DFT results

Compound, Symmetry, System, Functional, Remark, Formation energy [eV/atom]
W2CrMoO12, Pmm2, -, DFT (PBEsol), -, -1.93
LaCI, C2/m, "sheet, 1 layer", PBE+D3, doubtful: it includes the strain energy of another functional's geometry, -1.03
Li3AlGa2S6, C2, "sheet, 1 layer", PET-OMat-S+D3(BJ) (machine-learned potential), -, -0.94
ZrSnS4, No. 10, "two-dimensional (2D) nanosheet, 1 layer", r2SCAN+D3(BJ), -, -1.10
Hf4AlNbC6, No. 5, -, DFT (r2SCAN), doubtful: it includes the strain energy of another functional's geometry, -0.81
Ni3P2Cl2, C2/m, -, PET-OMat-S (machine-learned potential), -, -0.43
Ti2CN, No. 164, -, optB88-vdW, doubtful: it includes the strain energy of another functional's geometry, -1.28
CdMg3Se2Te2, No. 35, -, DFT (PBEsol), doubtful: it includes the strain energy of another functional's geometry, -0.86
La6In2CO, No. 123, -, MACE-MPA-0 (machine-learned potential), -, -0.94
WReS2Te2, No. 6, "two-dimensional (2D) nanosheet, 1 layer", DFT (LDA), doubtful: it includes the strain energy of another functional's geometry, -0.32
GeSb2S2Te2, No. 160, "two-dimensional (2D) nanosheet, 1 layer", r2SCAN+rVV10, -, -0.08
HfSi2N4, No. 11, -, MACE-MPA-0 (machine-learned potential), -, -1.18
ordered Sn0.5Ge0.5F2, No. 4, "two-dimensional (2D) nanosheet, 1 layer", PET-MAD-S 1.6 (machine-learned potential), doubtful: it includes the strain energy of another functional's geometry, -2.27
GaAlBiAs, I212121, -, PET-OMat-S (machine-learned potential), -, -0.14
NbMoN2, No. 25, -, PW91, doubtful: it includes the strain energy of another functional's geometry, -1.00
rocksalt LuBi, -, -, DFT (PBEsol), -, -0.76
Sn2Ge6S3Se5, Pm, "sheet, 1 layer", rev-vdW-DF2, -, -0.29
ordered Ga0.4Al0.6Sb, No. 8, -, PBE+D3(BJ), doubtful: it includes the strain energy of another functional's geometry, -0.09
Ta6NbSbN8O8, P1, -, revPBE, doubtful: it includes the strain energy of another functional's geometry, -1.49
ordered Bi2Se0.5S2.5, No. 6, -, vdW-DF-C09, -, -0.52
thiospinel CuTi2S4, No. 227, -, DFT (PBE), -, -1.18
W2TiVS5Te3, No. 8, -, PET-OMat-S (machine-learned potential), doubtful: it includes the strain energy of another functional's geometry, -0.64
LaTe3, No. 63, "two-dimensional (2D) nanosheet, 1 layer", PBE+D3(BJ), -, -1.02
Pb3Sn2Se4S, Cm, -, LAK, doubtful: it includes the strain energy of another functional's geometry, -0.53